DFT results

Crystal; Symmetry; Functional; Remark; Result
MgCaC3; Pmn21, No. 31; DFT (PBEsol); -; "orientationally averaged effective hole mass (harmonic average) 1.284 m_0; Hill-averaged shear modulus GH 27.29 GPa; Young's modulus (Voigt–Reuss–Hill average) 72.98 GPa; highest Γ-point phonon frequency of the simulation cell 1763 cm⁻¹; νH 0.337; polycrystalline P-wave velocity 6.917 km s⁻¹"
Pb2SeS; C2/m, No. 12; r2SCAN meta-GGA; doubtful; orientationally averaged effective hole mass (harmonic average) 0.144 m_0
MgTiO3; C2/m; AM05; -; orientationally averaged effective hole mass (harmonic average) 2.523 m_0
Zr2Pt2GeSn; R3m, No. 160; DFT-LDA; -; orientationally averaged effective hole mass (harmonic average) 0.421 m_0
BeMgCsBr5; P1, No. 1; DFT (PBEsol); doubtful; orientationally averaged effective hole mass (harmonic average) 1.490 m_0
PtSeO4; I-4, No. 82; mBJ; doubtful; orientationally averaged effective hole mass (harmonic average) 3.490 m_0
SrCa3S4; R-3m; DFT-LDA; -; orientationally averaged effective hole mass (harmonic average) 0.449 m_0
Be3CdSe2Te2; Fmm2; r2SCAN+D3(BJ)-ATM; -; "orientationally averaged effective hole mass (harmonic average) 0.307 m_0; highest Γ-point phonon frequency of the simulation cell 514.0 cm⁻¹; mixing enthalpy with respect to P-4m2 Be2SeTe and P-4m2 Cd2SeTe 44.33 meV atom⁻¹"
InMg2AgO4; I-42m, No. 121; HSE06 hybrid DFT; doubtful; orientationally averaged effective hole mass (harmonic average) 1.993 m_0
Ga4TeSe2S; Cm, No. 8; r2SCAN+D3(BJ); -; "orientationally averaged effective hole mass (harmonic average) 0.390 m_0; highest Γ-point phonon frequency of the simulation cell 316.4 cm⁻¹"
KCsS; P42/mmc, No. 131; PBEsol+D3(BJ); -; orientationally averaged effective hole mass (harmonic average) 1.625 m_0
ZnLi2Br3Cl; Cm, No. 8; DFT (PBEsol); doubtful; orientationally averaged effective hole mass (harmonic average) 1.693 m_0